Calculated properties

According to MS2, ordered Al0.25Ga0.75N [Cm] has a directionally averaged hole effective mass (harmonic mean) of 0.507 m0. At the revPBE+D3(BJ) level, the (10-10) facet of delafossite copper indium oxide [R-3m] (3.9 Å film) (remark: doubtful: it includes the strain energy of another functional's geometry) shows a surface energy of 1.50 J/m². At the r2SCAN meta-GGA level, Hf1 N3 Zr2 [P-6m2] shows a near-Fermi-level density of states (DOS, window half-width ≈ 0.4 eV) of 0.238 states/eV per atom. At the r2SCAN meta-GGA level, K1 S2 Y1 [R-3m] shows an E_form of -2.20 eV atom⁻¹. According to DFT (PBE), the (100) facet of alpha-cristobalite germania (5.0 Å film) (remark: doubtful: it includes the strain energy of another functional's geometry) has a surface energy of 0.45 J/m². According to DFT (PBE), Co4 Ti1 W1 [P-6m2] has an E_form of -0.13 eV atom⁻¹. At the DFT (PBE) level, the (001) facet of Os1 Sb1 Se1 [P2_1/c] (5.9 Å film) shows an E_vac − EF of 4.60 eV. According to DFT (PBEsol), a thin (10-10)-oriented layer of Mo3 N4 Ta1 (about 7 Å thick, with As for the outermost N) has an E_vac − EF of 5.07 eV. According to DFT (PBE), the (001) facet of Si6 Ta1 W2 [Fmmm] (6.9 Å film) has a near-Fermi-level density of states (DOS, window half-width ≈ 0.2 eV) of 0.552 states/eV per atom. According to PET-OMat-S (machine-learned potential), Mo1 Se4 Ta1 [Cm] (remark: doubtful: it includes the strain energy of another functional's geometry) has an E_form of -0.71 eV atom⁻¹. At the DFT-LDA level, ordered In0.6Al0.4P0.8As0.2 [R3m] shows a B0 of 75 GPa. According to WC, the (110) facet of Bi1 Hf1 Pt1 [I4mm] (7.2 Å film) has an E_vac − EF of 4.03 eV.